Simulation summary

formula; case; method; remark; shortest O(adsorbate)-Hf(surface) bond length [Å]; largest Δr(Co–C) upon adsorption [Å]; largest Δr(C–O) upon adsorption [Å]; largest change in Co–Co bond distance upon adsorption [Å]
dicobalt hexacarbonyl tert-butylacetylene adsorbed on amorphous HfO2 with 6.7 F per nm²; undissociated, 0.84 molecules/nm²; r2SCAN+rVV10; "one small patch, and a learned potential made the glass; the surface is metastable, as it has a lower form"; 2.51; -0.045; 0.019; 0.013